{"formula": "amorphous In-Ga-Zn oxide (In:Ga:Zn = 1:2:1)", "case": "O atom (bonded to 3 In and 1 Ga; 3.99 Å from the defect) at an O vacancy holding two H (charge 0; as two H on metals; the missing O was bonded to 1 In, 1 Ga and 1 Zn; nearest metals Zn at 1.8 Å, Ga at 2.1 Å, In at 2.6 Å, Ga at 3.1 Å and Ga at 3.2 Å)", "xc": "DFT (r2SCAN)", "remark": "such values missed their lab check; a learned potential made the glass", "¹⁷O NMR quadrupolar coupling parameter C_Q [MHz]": 3.09, "electric-field-gradient (EFG) asymmetry η": 0.80}
{"formula": "antipolar orthorhombic (Pbca) ZrO2 with Se on 3.12% of the anion sites", "case": "unstrained Zr32O62Se2 supercell", "xc": "DFT (r2SCAN)", "remark": "not checked against measurements", "energy referenced to the polar Pca21 structure [meV per formula unit]": -15.8}
{"formula": "gas-phase ligand exchange Sc(N(CH3)2)3 + Si2H6 → ScH(N(CH3)2)2 + CH3N(CH3)SiH2SiH3", "xc": "r²SCAN-D4//ωB97X-D3(BJ)", "remark": "not checked against measurements", "heat of reaction ΔH at 298 K [kJ/mol]": 64.9}
{"formula": "hafnium zirconate", "sg": "Pc", "case": "complex of titanium substituting for hafnium and magnesium substituting for hafnium, polar orthorhombic phase, Hf and Zr in alternate (001) planes, charge -1, spin 1/2, about C1 symmetry, nucleus: Ti with 7 O at 1.78 to 2.57 Å, part of the defect, 3.8 Å from the atom with the most spin", "xc": "hybrid DFT (HSE06)", "remark": "this charge is never the stable one", "Voronoi atomic spin population ρ [electrons]": -0.001}